Calculated properties

formula & symmetry & system & theory & result \\
\hline
intermetallic Co$_2$Ni$_2$CuPd & P3m1, trigonal & - & GGA-PBE & average volume per atom 12.0 Å^3/atom \\
InB$_5$N$_4$P$_2$ & Cm, monoclinic & - & PBE+D3(BJ) & ⟨d$_{NN}$⟩ (In site, 3-fold coordination) 2.048 Å \\
PbGeSiO$_6$ & P2, monoclinic & - & GGA-PBE & hole effective mass (harmonic mean over directions) 3.128 m_0 \\
K2OsCl5Br & I4mm & -1.5% biaxial strain in the (001) plane & GGA-PBE & N(E) within ~0.2 eV of E$_F$ 0.603 states/eV per atom; spin polarisation near the Fermi level -99.96 %; largest local magnetic moment (spin contribution) 1.454 Bohr magnetons; strain-induced change in total energy 0.898 meV per atom; mean biaxial stress (tension positive) -0.308 GPa \\
intermetallic Ru$_2$Co$_2$Cu$_3$Al$_7$ & P4mm, tetragonal & (001)-plane biaxial strain: +2.4%, cell clamped out of plane & GGA-PBE & net magnetization 0.02 μ_B/atom \\
Ni$_4$SiGe$_3$ & Pm, monoclinic & [001]–[100] shear strain: +3.6% & DFT-LDA & ⟨d$_{NN}$⟩ 2.289 Å; minimum first-shell distance around Ge 2.269 Å; maximum distance from Ge to its first-shell neighbors 2.807 Å \\
HfZrV4N6 & C2/m & - & PET-OMat-S (machine-learned potential) & lowest ω$_{opt}$(Γ) (< 0 if imaginary) -120.4 cm⁻¹ \\
intermetallic TiMoAl$_4$ & P2/c, monoclinic & - & GGA-PBEsol & average volume per atom 15.5 Å^3/atom \\